Simulation summary

Q: What does DFT-PBE give for the (110) surface plane of Si₄TaTi (space group C2/m, #12) (10.3 Å film)?
A: The γ_surf is 1.7 J m-2.

Q: What does DFT-HSE06 give for GeSb₂Se₂Te₂ (space group R3m, #160)?
A: The calculated band gap Eg is 0.6 eV.

Q: What does DFT-HSE06 give for a two-dimensional structure of Sb₂Se₃ (diantimony triselenide) (space group Pnma, #62) (2 layers)?
A: The electron affinity is 4.1 eV.
In the lab, Sb2Se3 (Pnma) shows an electron affinity of 4.15 eV.

Q: What does DFT-PBE give for a (001) film of AuGa (about 10 Å thick)?
A: The work function Φ is 4.3 eV.

Task: estimate the DFT-PBE result for GePd₂Si (space group Pmc2₁, #26).
Answer: V/N 16 Å3/atom

Q: What does rev-vdW-DF2 give for a neutral Hf-on-Cu antisite in MoSi2-type Hf2Cu (space group I4/mmm) (under -0.8% of biaxial strain in the (001) plane, 27-atom cell)?
A: The density of states within about 0.4 eV of the Fermi energy is 0.775 states/eV per atom.

Q: What does DFT-PBEsol give for substitutional Te on the I site in AgCu₃I₄ (space group P4̄3m, #215) (12.5% Te) (remark: doubtful)?
A: The average distance from the impurity site to the 4 nearest atoms is 2.533 angstrom and the ΔV_atom/V_atom is -0.524 %.

Task: estimate the DFT-PBEsol result for Co₂FeO₄ spinel.
Answer: V/N 9 Å3/atom

Q: What does WC give for Co3Ge2SeS (space group R3m)?
A: The formation enthalpy is -0.2 eV per atom.

Q: What does DFT-PBEsol give for the (100) surface plane of AgAs₂CaCo (space group I4̄m2, #119) (6.2 Å film)?
A: The mean NN distance is 2.496 angstrom, the film thickness measured between the outermost atomic centers is 5.114 angstrom and the shortest interatomic contact is 2.271 angstrom.

Task: estimate the DFT (LDA) result for a neutral Ca-site vacancy in CaGeSr (space group Pnma, #62) (24-atom cell) (remark: doubtful).
Answer: total spin moment per cell 0.339 μ_B and maximum spin magnetic moment on a single atom 0.030 μ_B

Task: estimate the DFT-PBE result for substitutional Ga on the Zn site in B₄TaZn (space group Pmmm, #47) (1 in 4).
Answer: density of states within about 0.4 eV of the Fermi energy 0.208 states/eV per atom

Q: What does LAK give for Ga₄PSb₃ (space group Amm2, #38)?
A: The calculated energy gap between occupied and unoccupied states is 0.046 eV.

Task: estimate the DFT (LDA) result for GeSeSnTe (space group Pmc2₁, #26).
Answer: calculated band gap Eg 0.5 eV

Task: estimate the MACE-MPA-0 (machine-learned potential) result for LiNbO3-type magnesium metasilicate.
Answer: wavenumber of the lowest-lying optical phonon at the Brillouin zone centre (negative if imaginary) 260.5 cm⁻¹

Q: What does PBE+SOC give for the (001) surface plane of fcc platinum (5.9 Å film)?
A: The work function Φ is 5.5 eV.
Experiment gives Pt (fcc, Fm-3m) a work function of 5.65 eV (298 K).